Simulation summary

According to HSE06, a Fe substitutional on Al (Fe_Al) (next to 8 Al, 2 Nb and 2 Ta) in TaNbMoAl₉ (Fmm2, no. 42) (sublattice concentration 1/27) has a density of states within about 0.4 eV of the Fermi energy of 0.126 states/eV per atom, a spin polarization around the Fermi energy of -20.67 %, a M_tot per cell of 2.929 Bohr magnetons and a maximum spin magnetic moment on a single atom of 2.893 Bohr magnetons.
At the r2SCAN level, a Cl substitutional on Te (Cl_Te) in Cu₂ZnAlTe₄ (I4̄2m, no. 121) (sublattice concentration 1/16) shows a density of states within about 0.4 eV of the Fermi energy of 0.395 states/eV per atom.
At the PBEsol level, AgPd11Cu4B2 (P4/mmm) (middle pair) shows a density of states within about 0.4 eV of the Fermi energy of 0.540 states/eV per atom.
At the BEEF-vdW level, Mo substituting for Ta (site 1 of 3) in Ta5In (C2/m) (1 in 20) shows a density of states within about 0.4 eV of the Fermi energy of 0.866 states/eV per atom.
According to PBEsol, a F substitutional on O (F_O) (site 2 of 3) in Ba₂Ir₃O₈ (C2/m, no. 12) (sublattice concentration 1/16) (remark: doubtful: the average over energy may be far from the value at the Fermi level itself, and can even change the other way) has a density of states within about 0.4 eV of the Fermi energy of 0.409 states/eV per atom.
At the LDA level, Pb substituting for Ge (site 2 of 2) in La5Ge2Sb (Fmmm) (1 in 8) shows a density of states within about 0.4 eV of the Fermi energy of 1.133 states/eV per atom.
According to PBEsol, a neutral Sn vacancy (V_Sn) in Hf₅AlSn₂ (C2/c, no. 15) (32-atom supercell) has a density of states within about 0.4 eV of the Fermi energy of 0.891 states/eV per atom.
According to r2SCAN, a neutral Ge vacancy (V_Ge) (4-fold site) in La₂NbIr₄Ge₃ (P4̄m2, no. 115) (30-atom supercell) has a density of states within about 0.4 eV of the Fermi energy of 0.603 states/eV per atom.
At the r2SCAN level, a P substitutional on C (P_C) (site 2 of 4) in Hf₅Ti₂C₇ (C2/m, no. 12) (sublattice concentration 1/21) shows a density of states within about 0.4 eV of the Fermi energy of 0.128 states/eV per atom.
At the HSE06 level, a neutral Zr vacancy (V_Zr) in Hf₂Zr₃Sb₃ (P6₃/mcm, no. 193) (32-atom supercell) shows a density of states within about 0.4 eV of the Fermi energy of 0.556 states/eV per atom.
At the PBEsol+D3 level, SnPb3O8 (Pm) shows a density of states within about 0.4 eV of the Fermi energy of 0.479 states/eV per atom.
According to HSE12s, neutral antisite Sn on the Te sublattice (Sn_Te) in AgSn₂TeSe₃ (R3̄m, no. 166) (28-atom supercell) has a density of states within about 0.4 eV of the Fermi energy of 0.238 states/eV per atom.
At the HSE06 level, FeBiO₄ (I4₁md, no. 109) shows a density of states within about 0.4 eV of the Fermi energy of 0.025 states/eV per atom, a spin polarization around the Fermi energy of 92.67 % and a maximum spin magnetic moment on a single atom of 4.201 Bohr magnetons.
At the r2SCAN level, a La substitutional on Eu (La_Eu) in EuPtGe (P2₁3, no. 198) (sublattice concentration 1/8) shows a density of states within about 0.4 eV of the Fermi energy of 1.827 states/eV per atom, a spin polarization around the Fermi energy of 85.59 %, a M_tot per cell of 48.95 Bohr magnetons and a maximum spin magnetic moment on a single atom of 6.877 Bohr magnetons.
At the PBEsol level, UIrGa₅ (P4/mmm, no. 123) shows a density of states within about 0.4 eV of the Fermi energy of 0.848 states/eV per atom.
According to HSE06, a Cl substitutional on Te (Cl_Te) in Hf₆FeTe₂ (P31m, no. 157) (sublattice concentration 1/6) has a density of states within about 0.4 eV of the Fermi energy of 0.470 states/eV per atom.
According to r2SCAN, Ta substituting for Al (site 5 of 5) in TiAl3 (I4/mmm) (8.33% Ta) has a density of states within about 0.4 eV of the Fermi energy of 0.414 states/eV per atom.
According to r2SCAN, a neutral La vacancy (V_La) (next to 6 La and 8 Mg) in Mg₄La₃Sc (P4/mmm, no. 123) (32-atom supercell) has a density of states within about 0.4 eV of the Fermi energy of 1.088 states/eV per atom.
At the HSE06 level, IrRhIn₂ (P4/mmm, no. 123) shows a density of states within about 0.4 eV of the Fermi energy of 0.323 states/eV per atom.
According to r2SCAN, Mo substituting for Ta (next to 4 Nb and 4 Ta) in Ta3Nb2 (I4/mmm) (1 in 15) has a density of states within about 0.4 eV of the Fermi energy of 1.271 states/eV per atom.
According to HSE06, Pt5NiGe4 (Amm2) has a density of states within about 0.4 eV of the Fermi energy of 0.315 states/eV per atom.
According to optB88-vdW, an As substitutional on Si (As_Si) (5-fold site) in SrPdSi₃ (I4mm, no. 107) (sublattice concentration 1/27) has a density of states within about 0.4 eV of the Fermi energy of 0.324 states/eV per atom.
According to LDA, Cr₂B (I4/mcm, no. 140) has a density of states within about 0.4 eV of the Fermi energy of 0.833 states/eV per atom.
At the r2SCAN level, a Sn substitutional on Al (Sn_Al) in A15 V₃Al (sublattice concentration 1/8) shows a density of states within about 0.4 eV of the Fermi energy of 1.376 states/eV per atom.
At the r²SCAN+SOC level, Y₄Ag₂InGa (R3̄m, no. 166) shows a density of states within about 0.4 eV of the Fermi energy of 0.646 states/eV per atom.
At the r2SCAN level, Pt4BiSb3Se4 (Cm) (remark: doubtful: the average over energy may be far from the value at the Fermi level itself, and can even change the other way) shows a density of states within about 0.4 eV of the Fermi energy of 0.410 states/eV per atom.
According to MS1, neutral antisite W on the Ti sublattice (W_Ti) (6-fold site) in Ti₂W₂C₃ (R3m, no. 160) (28-atom supercell) has a density of states within about 0.4 eV of the Fermi energy of 0.375 states/eV per atom.
According to PBEsol, ScTiP (P4/nmm, no. 129) has a density of states within about 0.4 eV of the Fermi energy of 0.805 states/eV per atom.
According to HSE06, Al substituting for Cr in AlB2-type CrB2 (P6/mmm) (25% Al) has a density of states within about 0.4 eV of the Fermi energy of 0.155 states/eV per atom, a spin polarization around the Fermi energy of 14.49 %, a M_tot per cell of 6.519 Bohr magnetons and a maximum spin magnetic moment on a single atom of 2.371 Bohr magnetons.
At the r²SCAN+SOC level, Ti3MoSi4 (Pmmm) shows a density of states within about 0.4 eV of the Fermi energy of 0.568 states/eV per atom.
At the r2SCAN level, a neutral W-on-Ir antisite (site 3 of 3) in WIr2Co (Amm2) (32-atom cell) shows a density of states within about 0.4 eV of the Fermi energy of 0.530 states/eV per atom, a spin polarization around the Fermi energy of 4.12 % and a maximum spin magnetic moment on a single atom of 1.528 Bohr magnetons.
According to r2SCAN, Sn substituting for Sb (site 1 of 2) in Ca8Sb5Te (I-4) (1 in 10) (remark: doubtful: the average over energy may be far from the value at the Fermi level itself, and can even change the other way) has a density of states within about 0.4 eV of the Fermi energy of 0.361 states/eV per atom.